{"compound": "Co5SiB2(110) slab", "space_group": "I4/mcm", "method": "r2SCAN meta-GGA", "surface energy σ [J m⁻²]": 2.48}